Computed values

* orthorhombic TiNb2Sb in Ama2, No. 40: r2SCAN meta-GGA N(EF) including spin-orbit coupling 1.17 per eV per atom
* cubic CrMnRuGe in F-43m, No. 216: r2SCAN meta-GGA (remark: metallic, and in good metals electrons carry most of the heat) Pugh's ratio B/G 2.22, longitudinal sound velocity vL 5.51 km s⁻¹, sound velocity vT (shear mode) 2.92 km s⁻¹, average sound velocity 3.27 km s⁻¹, ΘD 408 K, glass limit of κ_lat 1.1 W/m·K
* Sr2Mg12Pt7 in P-6: r2SCAN meta-GGA N(EF) including spin-orbit coupling 0.35 per eV per atom
* monoclinic Mg2AgSn in P21/m, No. 11: r2SCAN meta-GGA electric field gradient Vzz at Ag 4.60 ×10²¹ V/m², asymmetry parameter of the electric field gradient at Ag 0.05, electric field gradient Vzz at Sn 12.0 ×10²¹ V/m², asymmetry parameter of the electric field gradient at Sn 0.43
* orthorhombic Ti2InB2 in Cmmm, No. 65: r2SCAN meta-GGA ħω_p (intraband, unscreened) 3.64 eV, minimum unscreened ħω_p over polarizations 2.83 eV, lowest bulk plasmon energy 17.99 eV, solar absorptance of an opaque sample 48 %, visible light transmittance of a 10 nm film 26 %, hyperbolic bandwidth 0.00 eV
* Rb3LiCr2O8 in P-3m1: r2SCAN meta-GGA effective mass of electrons 9.50 mₑ
* tetragonal Mg2InSn3 in P4/mmm, No. 123: r2SCAN meta-GGA distance between the nearest magnesium and tin atoms 3.16 Å, In–In nearest-neighbor distance 3.26 Å
* orthorhombic Pd4Te in Fdd2, No. 43: r2SCAN meta-GGA modulus of rigidity (G) 21.6 GPa, modulus of elasticity 61.7 GPa, Poisson ratio (ν) 0.42, mass density 11.1 g/cm3, bulk modulus under hydrostatic loading 132 GPa, universal anisotropic index 0.66 [experiment: Pd4Te (primitive cubic): density 11.4 g/cm³ (pycnometry)]
* Ti3PtAl2N in Fd-3m: r2SCAN meta-GGA electric field gradient Vzz at Ti -1.83 ×10²¹ V/m², asymmetry parameter of the electric field gradient at Ti 0.89, absolute value of eQV_zz/h at the titanium nucleus 10.9 MHz, position of the highest-frequency peak in the titanium NQR spectrum 2.14 MHz, electric field gradient Vzz at Al 0.10 ×10²¹ V/m², asymmetry parameter of the electric field gradient at Al 0.00
* tetragonal Ti4RhIn3 in P4/mmm, No. 123: r2SCAN meta-GGA ε1 at 633 nm 2.1, optical dielectric constant (imaginary part, 633 nm) 20
* C4H6O4 in P21/c: r2SCAN+rVV10 elastic tensor component C11 72.7 GPa, elastic tensor component C12 14.6 GPa, elastic tensor component C13 44.5 GPa, elastic tensor component C22 25.0 GPa, elastic tensor component C23 8.1 GPa, elastic tensor component C33 51.4 GPa
* tetragonal TaV5Mo2 in I4/mmm, No. 139: r2SCAN meta-GGA on-site magnetic moment m_Mo -0.07 μ_B